First-principles data

Within DFT (PBE), the (11-20) facet of O3-sodium ferrite (slab thickness = 6.1 Å) (remark: not the ground state; doubtful) is found to have a work function φ of 2.27 eV.